According to HSE06@PBE, Ta2NbAsO10 (Amm2) has a calculated smallest direct gap of 5.063 eV.